Simulation summary

Mg at the Σ7 (321)[-111] symmetric tilt grain boundary in fcc Cu, one solute atom per 0.96 nm²
functional: DFT (r2SCAN)
remark: not checked against measurements
free-surface segregation energy from a substitutional site in bulk Cu (negative if bound) (solute left where the cleavage finds it): -0.68 eV

the aqueous cleavage of the Ge-O bond of Ge(OH)2F-OSiH3 (a cluster model of SiGe's oxide) by HCl, 3 further explicit waters, etchant at 1 mol/L, its parts already together, associative path
functional: ωB97M-V/SMD//B3LYP-D4
remark: this method missed its lab check
electronic energy of the reactant complex relative to the separated reactants: -45.5 kJ/mol
electronic energy of the first transition state relative to the separated reactants (Ge-Cl forms): -45.2 kJ/mol
electronic energy of the first intermediate relative to the separated reactants (adduct): -65.6 kJ/mol
electronic energy of the second transition state relative to the separated reactants (H transfer): -40.5 kJ/mol
electronic energy of the second intermediate relative to the separated reactants (adduct): -43.8 kJ/mol
electronic energy of the third transition state relative to the separated reactants (Ge-O breaks): -37.4 kJ/mol

amorphous InGaZnO4 surface bearing 6.9 OH groups per nm², reaction MoO2Cl2 → MoO2Cl* + Cl* at a full inhibitor layer of butanethiol (bound by BuSH + OH* → C4H9S* + H2O; 5.2 per nm²), less one molecule per cell,, simulation cell cross-section 1.16 nm²
functional: r2SCAN+rVV10
remark: not checked against measurements; one patch of a glass that a learned potential made; the slab has a lower form; the top may be a constrained point on the way into the layer
transition-state energy (relative to the separated reactants): -0.60 eV

β-N4Si3, Sb_N, charge +1, spin 1/2, on the N site with 3 Si at a mean 1.74 Å, about Cs symmetry, nucleus: Si with 4 N at 1.72 to 1.74 Å, 4.17 Å from the atom with the most spin, mean of 2 alike
functional: hybrid DFT (HSE06)
remark: this charge is never the stable one; the isotropic part lacks core polarization
isotropic ²⁹Si hyperfine coupling a: -9.48 MHz
axial ²⁹Si hyperfine coupling b (A∥ = a + 2b): -0.99 MHz